First-principles data

monoclinic O₅TiTl₂ (C2/m, #12); HSE06; computed band gap 1.85 eV